{"formula": "amorphous HfO2 capacitor with TaN(001) electrodes and 4.8 excess O atoms per nm²", "case": "Hf atom (bonded to 6 O at 1.98 to 2.60 Å; 2.7 Å from the defect's centre; 2.9 Å into the amorphous HfO2 from the electrode's outer plane) at an N vacancy (0.3 Å outside the electrode's outer plane) in a stack", "xc": "r2SCAN ΔSCF", "remark": "atoms' shifts narrowly missed their lab check; one small model of the interface; the stack has a lower, rebuilt form; includes a wider rearrangement of the stack; atoms move off their sites; a final state screened by an electron from the metal, up to 1 eV under the poorly screened one; the oxide's binding energies are probably too high", "difference of the Hf 4f binding energy from that of gaseous HfF4 (the solid's counted from the Fermi level, and the gas's from the vacuum level) [eV]": -8.29}
{"formula": "monoclinic HfO2(010) sandwiched between Mo(110) electrodes with 5.6 additional O atoms/nm²", "case": "Hf atom (bonded to 1 H at 1.98 Å and 6 O at 2.06 to 2.29 Å; bonded to the added H; 2.7 Å into the monoclinic HfO2(010) from the electrode's outer plane) at interstitial H (1.6 Å into the monoclinic HfO2(010) from the electrode's outer plane) in a stack", "xc": "PBEsol ΔSCF on r2SCAN geometries", "remark": "atoms' shifts narrowly missed their lab check; one small model of the interface; the oxide's binding energies are probably too high", "difference of the Hf 4f binding energy from that of gaseous HfF4 (the solid's counted from the Fermi level, and the gas's from the vacuum level) [eV]": -9.02}
{"formula": "(010)-oriented monoclinic HfO2 between two (001)-oriented TiN electrodes with O added at an areal density of 3.7 nm⁻²", "case": "Hf atom (bonded to 6 O at 1.99 to 2.27 Å; 3.4 Å from the defect's centre; 3.5 Å into the monoclinic HfO2(010) from the electrode's outer plane) at La on Hf's site (2.8 Å into the monoclinic HfO2(010) from the electrode's outer plane) in a stack", "xc": "r2SCAN ΔSCF", "remark": "atoms' shifts narrowly missed their lab check; one small model of the interface; the oxide's binding energies are probably too high", "difference of the Hf 4f binding energy from that of gaseous HfF4 (the solid's counted from the Fermi level, and the gas's from the vacuum level) [eV]": -8.98}